| Crystal | Space group | System | Method | Mean outward relaxation of the nearest neighbours around the defect [Å] | Maximum host-atom displacement [Å] |
|---|---|---|---|---|---|
| triclinic CdHg2ZnTe4 | P1, triclinic | neutral Cd vacancy, 32-atom host supercell | r2SCAN | -0.281 | 0.357 |
| hexagonal WMo2Ru3 | P-6m2, hexagonal | neutral Mo vacancy, 54-atom host supercell | r2SCAN | -0.047 | 0.094 |
| rhombohedral In2Ga2STe3 | R3m, rhombohedral | neutral Te antisite on the In site (next to 3 S and 3 Te), 32-atom host supercell | r2SCAN | 0.189 | 0.368 |
| tetragonal PtIn6 | P4/mmm, tetragonal | neutral Pt vacancy, 28-atom host supercell | r2SCAN | -0.104 | 0.105 |
| monoclinic Au6In2Sn | C2/m, monoclinic | neutral Au vacancy (next to 5 Au, 4 In and 1 Sn), 27-atom host supercell | PBEsol | -0.021 | 0.275 |
| cubic CuIn4AlO8 | F-43m, cubic | neutral Cu antisite on the In site, 28-atom host supercell | r2SCAN | 0.010 | 0.121 |
| tetragonal Ta2Ni9Al | P4/mmm, tetragonal | neutral Al antisite on the Ni site (site 4 of 4), 48-atom host supercell | r2SCAN | 0.033 | 0.122 |
| orthorhombic Zn4SeTe3 | Pmm2, orthorhombic | neutral Te vacancy (site 1 of 2), 32-atom host supercell | HSE06 | -0.100 | 0.866 |
| trigonal InAl3P2Sb2 | P3m1, trigonal | neutral Al vacancy (next to 4 Sb), 32-atom host supercell | r2SCAN | -0.223 | 0.285 |
| BaCu | R-3m | neutral Ba vacancy, 28-atom cell | r2SCAN | 0.016 | 0.063 |
| monoclinic AgHS | C2/m, monoclinic | neutral S vacancy, 24-atom host supercell | r2SCAN | -1.319 | 1.323 |
| orthorhombic Au8Ag3Ga2 | Cmmm, orthorhombic | neutral Ag vacancy (12-fold site), 26-atom host supercell | r2SCAN | -0.056 | 0.146 |
| PdAu3Cu2In3 | P-62m | neutral Cu vacancy, 27-atom cell | r2SCAN | -0.024 | 0.355 |
| monoclinic Ge4Si11C | Cm, monoclinic | neutral Si vacancy (site 4 of 11), 32-atom host supercell | PBEsol | -0.296 | 0.540 |
| monoclinic Ag5InF8 | C2/m, monoclinic | neutral F vacancy (site 1 of 3), 28-atom host supercell | r2SCAN | 0.233 | 0.908 |
| triclinic YNiZn11 | P-1, triclinic | neutral Ni antisite on the Zn site (next to 10 Zn), 26-atom host supercell | r2SCAN | -0.065 | 0.116 |